DFT results

With harmonic transition-state theory on optB88-vdW//rev-vdW-DF2, we obtain for the step in which adsorbed HCOOH and adsorbed Cl react to give adsorbed HCOO and adsorbed HCl on Mo(110) (remark: the same calculation in rev-vdW-DF2 missed its lab check on barriers) a log10 of the forward rate coefficient in s⁻¹ per surface site at 200 °C, for unit coverages of the reactants of -0.4, a log10 of the forward rate coefficient in s⁻¹ per surface site at 300 °C, for unit coverages of the reactants of 2.0, a log10 of the forward rate coefficient in s⁻¹ per surface site at 400 °C, for unit coverages of the reactants of 3.7 and a log10 of the reverse rate constant in s⁻¹ at 300 °C, per site at unit coverages of 11.3.

Calculations on the reaction RhF5* + AlH3F* → RhHF5* + AlH2F* on Al/Rh-terminated RhAl(110) with harmonic transition-state theory on r2SCAN+rVV10//rev-vdW-DF2 (remark: the same calculation in rev-vdW-DF2 missed its lab check on barriers; only an estimate, as no saddle converged; further bonds break past the saddle) yield a log10 of the forward rate coefficient in s⁻¹ per surface site at 200 °C, for unit coverages of the reactants of -5.0, a log10 of the forward rate coefficient in s⁻¹ per surface site at 300 °C, for unit coverages of the reactants of -1.9 and a log10 of the forward rate coefficient in s⁻¹ per surface site at 400 °C, for unit coverages of the reactants of 0.4.

With harmonic transition-state theory on RPBE//rev-vdW-DF2, we obtain for the reaction CHOH* → CH* + OH* on Si-terminated tetragonal MoSi2(112) (remark: the surface itself rearranges) a base-10 logarithm of the forward reaction rate constant in s⁻¹ at 200 °C of 5.3, a base-10 logarithm of the forward reaction rate constant in s⁻¹ at 300 °C of 6.6, a base-10 logarithm of the forward reaction rate constant in s⁻¹ at 400 °C of 7.5 and a log10 of the reverse rate constant in s⁻¹ at 300 °C, per site at unit coverages of -10.6.

With harmonic transition-state theory on rev-vdW-DF2, we obtain for the reaction acac* + HCOOH* → Hacac* + HCOO* on Rh(211) (Hacac: acetylacetone (enol), acac: acetylacetonate) (remark: this method missed its lab check on barriers; the saddle has no imaginary mode on a rigid slab; the barrier may be too low, as DFT didn't follow the whole path; the saddle is mainly another motion than the bond's breaking) a log10 of the forward rate coefficient in s⁻¹ per surface site at 200 °C, for unit coverages of the reactants of 9.9, a log10 of the forward rate coefficient in s⁻¹ per surface site at 300 °C, for unit coverages of the reactants of 10.1, a log10 of the forward rate coefficient in s⁻¹ per surface site at 400 °C, for unit coverages of the reactants of 10.3 and a log10 of the reverse rate constant in s⁻¹ at 300 °C, per site at unit coverages of 6.2.

With harmonic transition-state theory on rev-vdW-DF2, we obtain for O2* → 2 O* on C2H5-precovered Ru(0001) (5.9 C2H5/nm²) (1.02 nm² cell) (remark: this method missed its lab check on clean surfaces' barriers; an adsorbed state may be short-lived; no saddle was found on the path) a base-10 logarithm of the forward reaction rate constant in s⁻¹ at 200 °C of 12.7, a base-10 logarithm of the forward reaction rate constant in s⁻¹ at 300 °C of 12.8 and a base-10 logarithm of the forward reaction rate constant in s⁻¹ at 400 °C of 12.9.

With harmonic transition-state theory on RPBE//rev-vdW-DF2, we obtain for the reaction Ir(hfac)(CO)2* + O* → Ir(CF3C(O)CC(CF3)O)(CO)2* + OH* on Ir(111) (hfac: hexafluoroacetylacetonate) a log10 of the forward rate coefficient in s⁻¹ per surface site at 200 °C, for unit coverages of the reactants of -2.6, a log10 of the forward rate coefficient in s⁻¹ per surface site at 300 °C, for unit coverages of the reactants of 0.2, a log10 of the forward rate coefficient in s⁻¹ per surface site at 400 °C, for unit coverages of the reactants of 2.2 and a log10 of the reverse rate constant in s⁻¹ at 300 °C, per site at unit coverages of 0.2.

Calculations on the reaction SiN(C(CH3)(NCH(CH3)2))(CH(CH3)2)* → iPr-amd* + Si* on Co(0001) (iPr-amd: N,N'-diisopropylacetamidinate) with harmonic transition-state theory on optB88-vdW//rev-vdW-DF2 (remark: the same calculation in rev-vdW-DF2 missed its lab check on barriers; the barrier may be far too high, as the path may not begin at the reactant's lowest pose) yield a base-10 logarithm of the forward reaction rate constant in s⁻¹ at 200 °C of 6.9, a base-10 logarithm of the forward reaction rate constant in s⁻¹ at 300 °C of 7.8, a base-10 logarithm of the forward reaction rate constant in s⁻¹ at 400 °C of 8.5 and a log10 of the reverse rate constant in s⁻¹ at 300 °C, per site at unit coverages of 8.8.

With harmonic transition-state theory on optB88-vdW//rev-vdW-DF2, we obtain for the MoO(NH2)Cl4(a) + H(a) → MoO(NH2)Cl3(a) + HCl(a) step on a β-Mo2N(001) slab with both Mo and N in the terminating layer (remark: the same calculation in rev-vdW-DF2 missed its lab check on barriers; a much lower path may exist; only an estimate, as no saddle converged) a log10 of the forward rate coefficient in s⁻¹ per surface site at 200 °C, for unit coverages of the reactants of 0.5, a log10 of the forward rate coefficient in s⁻¹ per surface site at 300 °C, for unit coverages of the reactants of 2.9, a log10 of the forward rate coefficient in s⁻¹ per surface site at 400 °C, for unit coverages of the reactants of 4.6 and a log10 of the reverse rate constant in s⁻¹ at 300 °C, per site at unit coverages of -3.1.

Calculations on the fragmentation of adsorbed SiCl2SiCl3 into SiCl3 and SiCl2 adspecies on Si-terminated Mo3Si(110) with harmonic transition-state theory on rev-vdW-DF2 (remark: this method missed its lab check on barriers) yield a base-10 logarithm of the forward reaction rate constant in s⁻¹ at 200 °C of 8.9, a base-10 logarithm of the forward reaction rate constant in s⁻¹ at 300 °C of 9.6, a base-10 logarithm of the forward reaction rate constant in s⁻¹ at 400 °C of 10.0 and a log10 of the reverse rate constant in s⁻¹ at 300 °C, per site at unit coverages of 4.2.

With harmonic transition-state theory on r2SCAN+rVV10//rev-vdW-DF2, we obtain for the reaction Ti(CH3CH(CH2)CH3)F3* → TiF3* + CH3CH(CH2)CH3* on Al-terminated γ-TiAl(110) (remark: the same calculation in rev-vdW-DF2 missed its lab check on barriers; the slab's lower magnetic state isn't used) a base-10 logarithm of the forward reaction rate constant in s⁻¹ at 200 °C of 2.2, a base-10 logarithm of the forward reaction rate constant in s⁻¹ at 300 °C of 4.3 and a base-10 logarithm of the forward reaction rate constant in s⁻¹ at 400 °C of 5.7.

With harmonic transition-state theory on RPBE//rev-vdW-DF2, we obtain for the elementary step CoCl2* + SiCl3* → CoCl* + SiCl4* on Si-terminated CoSi2(111) (remark: further bonds break past the saddle) a log10 of the forward rate coefficient in s⁻¹ per surface site at 200 °C, for unit coverages of the reactants of -0.2, a log10 of the forward rate coefficient in s⁻¹ per surface site at 300 °C, for unit coverages of the reactants of 2.1, a log10 of the forward rate coefficient in s⁻¹ per surface site at 400 °C, for unit coverages of the reactants of 3.7 and a log10 of the reverse rate constant in s⁻¹ at 300 °C, per site at unit coverages of 4.2.

With harmonic transition-state theory on r2SCAN+rVV10//rev-vdW-DF2, we obtain for the reaction AlH(CH3)2Cl* → AlH(CH3)2* + Cl* on Al/Co-terminated CoAl(110) (remark: the same calculation in rev-vdW-DF2 missed its lab check on barriers; no saddle, as the path falls straight to the products; the slab's lower magnetic state isn't used; further bonds break past the saddle) a base-10 logarithm of the forward reaction rate constant in s⁻¹ at 200 °C of 13.0, a base-10 logarithm of the forward reaction rate constant in s⁻¹ at 300 °C of 13.1, a base-10 logarithm of the forward reaction rate constant in s⁻¹ at 400 °C of 13.1 and a log10 of the reverse rate constant in s⁻¹ at 300 °C, per site at unit coverages of 8.1.

Calculations on CH2CHCH* → CHCHCH* + H* on Cu(111) with harmonic transition-state theory on optB88-vdW//rev-vdW-DF2 (remark: the same calculation in rev-vdW-DF2 missed its lab check on barriers) yield a base-10 logarithm of the forward reaction rate constant in s⁻¹ at 200 °C of 2.8, a base-10 logarithm of the forward reaction rate constant in s⁻¹ at 300 °C of 4.6, a base-10 logarithm of the forward reaction rate constant in s⁻¹ at 400 °C of 5.9 and a log10 of the reverse rate constant in s⁻¹ at 300 °C, per site at unit coverages of 8.1.

Calculations on the reaction SiHN(CH3)2* → SiN(CH3)2* + H* on Si-terminated ZrSi2(021) (axes c < a < b) with harmonic transition-state theory on r2SCAN+rVV10//rev-vdW-DF2 (remark: the same calculation in rev-vdW-DF2 missed its lab check on barriers) yield a base-10 logarithm of the forward reaction rate constant in s⁻¹ at 200 °C of 11.2, a base-10 logarithm of the forward reaction rate constant in s⁻¹ at 300 °C of 11.6, a base-10 logarithm of the forward reaction rate constant in s⁻¹ at 400 °C of 11.9 and a log10 of the reverse rate constant in s⁻¹ at 300 °C, per site at unit coverages of 4.9.

Calculations on the reaction Ti(N(CH3)2)3(Cp)* + H* → Ti(N(CH3)2)3* + CpH* on Si-terminated C54-TiSi2(111) with harmonic transition-state theory on r2SCAN+rVV10//rev-vdW-DF2 (remark: the same calculation in rev-vdW-DF2 missed its lab check on barriers; the saddle is only one stage's, and another may be higher; DFT didn't follow the whole path) yield a log10 of the forward rate coefficient in s⁻¹ per surface site at 200 °C, for unit coverages of the reactants of -7.2, a log10 of the forward rate coefficient in s⁻¹ per surface site at 300 °C, for unit coverages of the reactants of -3.4, a log10 of the forward rate coefficient in s⁻¹ per surface site at 400 °C, for unit coverages of the reactants of -0.7 and a log10 of the reverse rate constant in s⁻¹ at 300 °C, per site at unit coverages of -2.0.

Calculations on the reaction Al(C2H5)3Cl* + Ti(N(CH3)2)2Cl* → Ti(N(CH3)2)2(C2H5)Cl* + Al(C2H5)2Cl* on Al-terminated Al3Ti(110) with harmonic transition-state theory on r2SCAN+rVV10//rev-vdW-DF2 (remark: the same calculation in rev-vdW-DF2 missed its lab check on barriers; may include the slab's own magnetism; only an estimate, as no saddle converged) yield a log10 of the forward rate coefficient in s⁻¹ per surface site at 200 °C, for unit coverages of the reactants of -0.7, a log10 of the forward rate coefficient in s⁻¹ per surface site at 300 °C, for unit coverages of the reactants of 1.3, a log10 of the forward rate coefficient in s⁻¹ per surface site at 400 °C, for unit coverages of the reactants of 2.7 and a log10 of the reverse rate constant in s⁻¹ at 300 °C, per site at unit coverages of 1.8.

Calculations on the reaction HfI* + H* → Hf* + HI* on Si-terminated HfSi(210) (axes b < c < a) with harmonic transition-state theory on rev-vdW-DF2 (remark: this method missed its lab check on barriers; only an estimate, as no saddle converged) yield a log10 of the forward rate coefficient in s⁻¹ per surface site at 200 °C, for unit coverages of the reactants of -14.4, a log10 of the forward rate coefficient in s⁻¹ per surface site at 300 °C, for unit coverages of the reactants of -9.6, a log10 of the forward rate coefficient in s⁻¹ per surface site at 400 °C, for unit coverages of the reactants of -6.1 and a log10 of the reverse rate constant in s⁻¹ at 300 °C, per site at unit coverages of 9.9.

With harmonic transition-state theory on optB88-vdW//rev-vdW-DF2, we obtain for the reaction Hacac* → acac* + H* on Si-terminated IrSi(011) (axes b < a < c) (Hacac: acetylacetone (enol), acac: acetylacetonate) (remark: the same calculation in rev-vdW-DF2 missed its lab check on barriers) a base-10 logarithm of the forward reaction rate constant in s⁻¹ at 200 °C of 10.0, a base-10 logarithm of the forward reaction rate constant in s⁻¹ at 300 °C of 10.5, a base-10 logarithm of the forward reaction rate constant in s⁻¹ at 400 °C of 10.9, a log10 of the reverse rate constant in s⁻¹ at 300 °C, per site at unit coverages of 7.1 and a log10 of the reaction probability per gas-surface collision at 300 °C of 0.0.

Calculations on the elementary step Si2* → 2 Si* on IrAl(110) with mixed Al/Ir termination with harmonic transition-state theory on optB88-vdW//rev-vdW-DF2 (remark: the same calculation in rev-vdW-DF2 missed its lab check on barriers; the saddle is mainly another motion than the bond's breaking) yield a base-10 logarithm of the forward reaction rate constant in s⁻¹ at 200 °C of 12.1, a base-10 logarithm of the forward reaction rate constant in s⁻¹ at 300 °C of 12.2, a base-10 logarithm of the forward reaction rate constant in s⁻¹ at 400 °C of 12.3 and a log10 of the reverse rate constant in s⁻¹ at 300 °C, per site at unit coverages of 5.7.